Formula, Symmetry, Method, Result
VZnSe2, P-4m2, rVV10, volumetric mass density 4.955 g/cc; mean nearest-neighbour distance 2.555 angstrom; lattice constant a 4.146 angstrom; c-axis length 5.346 angstrom; average Zn-site bond length (8 nearest neighbors) 2.743 angstrom
barium palladium oxide (BaPdO3), "P63/mmc, no. 194", r2SCAN, volumetric mass density 6.536 g/cc; mean nearest-neighbour distance 2.184 angstrom; lattice constant a 5.702 angstrom; c-axis length 5.264 angstrom; shortest Pd nearest-neighbor distance 2.017 angstrom
intermetallic TaRu5, "P4/mmm, no. 123", r2SCAN, volumetric mass density 13.29 g/cc; mean nearest-neighbour distance 2.652 angstrom; lattice constant a 2.726 angstrom; c-axis length 11.54 angstrom; average Ru-site bond length (12 nearest neighbors) 2.708 angstrom
YLuSi2O7, C2, r2SCAN, volumetric mass density 5.106 g/cc; mean nearest-neighbour distance 1.735 angstrom; lattice constant a 6.824 angstrom; unit cell dimension b 8.901 angstrom; c-axis length 4.728 angstrom; interaxial angle β in the conventional cell 101.9 deg
intermetallic GaAuBi2, "R3m, no. 160", r2SCAN, volumetric mass density 8.854 g/cc; mean nearest-neighbour distance 2.746 angstrom; lattice constant a 4.413 angstrom; c-axis length 22.84 angstrom; average Au-site bond length (4 nearest neighbors) 2.780 angstrom
cesium potassium hydride (Cs3KH4), "Pm-3m, no. 221", r2SCAN, volumetric mass density 2.999 g/cc; mean nearest-neighbour distance 3.127 angstrom; lattice constant a 6.254 angstrom; mean separation ⟨d⟩ between cesium and its 6 closest neighbors 3.127 angstrom
Ga8P7As, R3m, r2SCAN, volumetric mass density 4.291 g/cc; mean nearest-neighbour distance 2.364 angstrom; lattice constant a 3.873 angstrom; c-axis length 75.91 angstrom; average Ga-site bond length (4 nearest neighbors) 2.372 angstrom
ScInSb2Te6, "Imm2, no. 44", PBEsol, volumetric mass density 6.411 g/cc; mean nearest-neighbour distance 2.998 angstrom; lattice constant a 4.165 angstrom; unit cell dimension b 6.104 angstrom; c-axis length 23.82 angstrom; average Sc-site bond length (6 nearest neighbors) 2.975 angstrom